Computed values

## Ag2B2SeS3 in C2, interstitial H
hybrid DFT (HSE06) results
transition level above valence band (+1/-1): 1.08 eV
transition level below conduction band (+1/-1): 1.66 eV